Simulation summary

According to r²SCAN, an In atom (bonded to 5 O; 3.19 Å from the defect) at an O vacancy holding one H (charge +1; as H on metal; the missing O was bonded to 1 In, 1 Ga and 1 Zn; nearest metals Zn at 2.0 Å, Ga at 2.0 Å, In at 2.5 Å, Ga at 2.7 Å and Ga at 3.1 Å) in a-InGaZnO4 (remark: not checked against measurements; a learned potential made the glass; without the cell's charged background, about 0.2 eV higher per unit of positive charge; with the core hole its sign may differ) has an initial-state In 1s binding-energy shift (relative to its element's mean in the defect-free film) of 0.68 eV and an initial-state In 1s binding-energy shift (relative to the same atom without the defect) of -0.04 eV.